Crystal  Space group  System  Theory  Remark  Axial ¹⁸⁹Os hyperfine coupling b (A∥ = a + 2b) [MHz]
wurtzite ZnO  P63mc  Os on Zn's site, charge +1, spin 3/2, about Cs symmetry, nucleus: Os with 5 O at 1.96 to 2.25 Å, part of the defect and with the most spin  HSE06 hybrid DFT  transition-metal guests' couplings missed their lab check; the ground state is unsure; the orbital term is left out, and may be large; the isotropic part lacks core polarization; in a test radical the isotropic part was over 25% off the all-electron value  32.1
tetragonal SrTiO3  I4/mcm  Os on Ti's site, charge +3, spin 1/2, about C1 symmetry, nucleus: Os with 6 O at 1.82 to 1.89 Å, part of the defect and with the most spin  PBEsol on HSE06 geometries  transition-metal guests' couplings missed their lab check; some of the distortion may be the host's own; the orbital term is left out, and may be large; the isotropic part lacks core polarization  -68.0